[r2SCAN] Ni3Sn-type Pt3U, (0001) face, 9.9 Å thick film: average DOS within approximately ±0.2 eV of the Fermi level = 0.846 states/eV per atom, spin polarisation in the vicinity of the Fermi level = 72.37 %, highest spin moment of any atom = 2.112 Bohr magnetons
[r²SCAN+D3(BJ)] BaSrPdAl (space group R3m), (11-20) surface, 11.0 Å film: average DOS within approximately ±0.2 eV of the Fermi level = 0.923 states/eV per atom